Calculated properties

At the r2SCAN+rVV10 level, orthorhombic Li6Cu2In (space group Immm) shows a density of electronic states g(E) within roughly 0.2 eV on either side of the Fermi level of 0.336 states/eV per atom. At the r²SCAN level, orthorhombic V3Co4Si (space group Pmmm) shows a density of electronic states g(E) within roughly 0.2 eV on either side of the Fermi level of 0.572 states/eV per atom, a degree of spin polarisation around EF of 88.20 % and a largest local magnetic moment (spin contribution) of 1.478 μB.